At the r2SCAN on HSE06 geometries level, substitutional Bi in Si (silicon) (charge 0, spin 1/2, about Td symmetry, nucleus: Si with 4 Si at 2.36 Å, 6.67 Å from the atom with the most spin, mean of 4 alike) (remark: the cell is far too small for this state) shows a net spin within the atom's Voronoi cell of 0.004 electrons.